adsorbate-free monoclinic HfO2(-111), one impact of a neutral 25 eV Xe atom, 0° off-normal, 0 K slab, initial line of flight 0.80 Å from O (z = 1.2 Å) and 1.59 Å from Hf (z = 1.2 Å), depth z positive into the slab from the outermost host atom; r2SCAN molecular dynamics (remark: one trajectory, not a mean); projectile depth after 1.3 fs: -3.37 Å; projectile depth after 11.6 fs: -2.75 Å; projectile depth after 22.3 fs: -2.10 Å; projectile depth after 33 fs: -1.45 Å; projectile depth after 43.9 fs: -0.83 Å; projectile depth after 58 fs: -0.17 Å